First-principles data

alpha-quartz SiO2 (P3221), C on Si's site next to Ge on Si's site, net spin 1 μB at charge -1 and 0 μB at charge -2 by DD-r2SCAN + one-dimensional multiphonon theory with HSE06 coupling (remark: one charge is never the lowest (negative U); the same atoms are lower as another defect; the repulsion is overstated; such values missed their lab check badly, and real capture can be far faster) -> direct multiphonon capture cross-section at 300 K (electron capture at charge -1) 1.7e-18 cm²
hexagonal lanthanum oxide, Fe_La, net spin moment: 6 μB for charge +3, 7 μB for charge +2, metastable defect configuration for charge +3 by HSE06 + one-dimensional multiphonon theory (remark: the same atoms are lower as another defect; may be a broken-symmetry spin state; the host also self-traps holes; such values missed their lab check badly, and real capture can be far faster) -> direct multiphonon capture cross-section at 300 K (hole capture at charge +2) 2e-19 cm², direct multiphonon capture cross-section at 150 K (hole capture at charge +2) 7.8e-21 cm², direct multiphonon capture cross-section at 450 K (hole capture at charge +2) 9e-19 cm², direct multiphonon capture coefficient at 300 K (hole capture at charge +2) 1.6e-12 cm³/s, activation energy of the capture cross-section near 300 K (hole capture at charge +2) 0.11 eV
monoclinic ZrO2 (P21/c), Pd on Zr's site, net spin 1 μB at charge -1 and 0 μB at charge -2, in a metastable form at charge -2 by r2SCAN + one-dimensional multiphonon theory with HSE06 coupling (remark: a lower electronic state was found; the host also self-traps holes; other routes probably dominate; such values missed their lab check badly, and real capture can be far faster) -> direct multiphonon capture cross-section at 300 K (hole capture at charge -2) 2.5e-22 cm²
InGaZnO4 (P2/m), Mg on Zn's site next to N on O's site, with its cations ordered, on the O site with 2 Ga + 2 Zn neighbours at a mean 1.99 Å, net spin 2 μB at charge +3 and 1 μB at charge +2, in a metastable form at charge +3 by HISS + one-dimensional multiphonon theory with HSE06 coupling (remark: one charge is never the lowest (negative U); the pair isn't bound at some charges; other routes probably dominate; depends on where the coupling is taken; such values missed their lab check badly, and real capture can be far faster) -> direct multiphonon capture cross-section at 300 K (electron capture at charge +3) 1.2e-15 cm²